formula, space group, theory, remark, energy of mixing from ZnMn2Se4 and CaMn2Se4 in the Fd-3m structure [meV/atom]
calcium zinc manganese selenide CaZnMn4Se8, F-43m, vdW-DF, not the ground state; doubtful: it includes the strain energy of another functional's geometry, 0.956